Crystal & Symmetry & Case & Functional & Remark & Result \\
\hline
wurtzite GaN & P63mc & Cd on Ga's site next to a vacancy of Ga, net spin 0 μB at charge 0 and 1 μB at charge -1, in a metastable form at charge -1 & r2SCAN meta-GGA & the same atoms are lower as another defect; a lower electronic state was found; such barriers missed their lab check, and real ones can be far lower & classical barrier to electron trapping by the defect in charge state 0, from configuration-coordinate curves 0.02 eV; Marcus barrier for electron capture in charge state 0 0.03 eV; classical hole capture barrier at charge -1 from the configuration coordinate diagram 0.17 eV; activation barrier for capture of a hole at charge -1, Marcus model 0.06 eV \\
HfO2 & Pca21 & C on O's site, on the O site with 4 Hf neighbours at a mean 2.18 Å, net spin 0 μB at charge +2 and 1 μB at charge +1, in a metastable form at charge +2 & HSE06 hybrid DFT & such barriers missed their lab check, and real ones can be far lower & classical barrier to electron trapping by the defect in charge state +2, from configuration-coordinate curves 0.81 eV; Marcus barrier for electron capture in charge state +2 0.73 eV; classical hole capture barrier at charge +1 from the configuration coordinate diagram 0.39 eV; activation barrier for capture of a hole at charge +1, Marcus model 0.28 eV \\
4H-SiC & - & O-on-C substitution paired with H in an interstitial position, h configuration on the C sublattice, M(q = +3) = 0 μ_B, M(q = +2) = 1 μ_B & HSE06 hybrid DFT & one charge is never the lowest (negative U); the pair isn't bound at some charges; one vibration describes it poorly; such barriers missed their lab check, and real ones can be far lower & classical hole capture barrier at charge +2 from the configuration coordinate diagram 0.28 eV; activation barrier for capture of a hole at charge +2, Marcus model 0.14 eV \\
InGaZnO$_4$ & P2/m & Zn-on-Ga antisite defect paired with a Ga-site vacancy, cation-ordered structure, total magnetic moment 4 μB for q = +2 and 3 μB for q = +1 & HSE06 hybrid DFT & the same atoms are lower as another defect; such barriers missed their lab check, and real ones can be far lower & classical hole capture barrier at charge +1 from the configuration coordinate diagram 0.12 eV \\
bixbyite In2O3 & Ia-3 & Zn on In's site next to a vacancy of In, on the In site with 6 O neighbours at a mean 2.18 Å and the In site with 6 O neighbours at a mean 2.19 Å, net spin 0 μB at charge -2 and 1 μB at charge -3, in a metastable form at charge -2 & HISS & one charge is never the lowest (negative U); a lower electronic state was found; the pair isn't bound at some charges; one vibration describes it poorly; the host also self-traps holes; such barriers missed their lab check, and real ones can be far lower & classical hole capture barrier at charge -3 from the configuration coordinate diagram 0.25 eV \\
alpha-Al2O3 & R-3c & interstitial Al, net spin 1 μB at charge 0 and 0 μB at charge -1, in a metastable form at charge -1 & HISS & the carrier changes its orbital on the way; such barriers missed their lab check, and real ones can be far lower & classical barrier to electron trapping by the defect in charge state 0, from configuration-coordinate curves 0.06 eV; Marcus barrier for electron capture in charge state 0 0.05 eV \\
diamond cubic Si & - & substitutional Au atom paired with a substitutional B atom, net spin moment: 1 μB for charge +1, 2 μB for charge 0 & DD-r²SCAN & the spin is unsure; from an extrapolated curve; such barriers missed their lab check, and real ones can be far lower & classical barrier to electron trapping by the defect in charge state +1, from configuration-coordinate curves 2.23 eV; classical hole capture barrier at charge 0 from the configuration coordinate diagram 0.10 eV \\